First-principles data

crystal, case, theory, remark, result
atomic oxygen incorporated interstitially just below the (101̄1)-oriented Ru surface, "15.1 O/nm² adlayer (10 per cell), weakest-bound atom placed in its most stable position at most 2.15 Å beneath the surface, all others adsorbed", BEEF-vdW on rescaled rev-vdW-DF2 geometries, the same calculation in rev-vdW-DF2 missed its lab check on pure metals, ΔE vs. O(ads) 1.00 eV
cubic indium(III) oxide, "Se atom occupying an O lattice site, charge +1, spin 1/2, about C1 symmetry, nucleus: In with 6 O at 2.12 to 2.25 Å, 3.51 Å from the atom with the most spin", PBEsol on HSE06 geometries, this charge is never the stable one; the isotropic part lacks core polarization, Fermi contact hyperfine parameter a of ¹¹⁵In -46.0 MHz; axial hyperfine parameter b for indium-115 (with A∥ = a + 2b) -0.97 MHz